Sc2AsSb (R-3m) / TM / enthalpy of formation: -1.20 eV atom⁻¹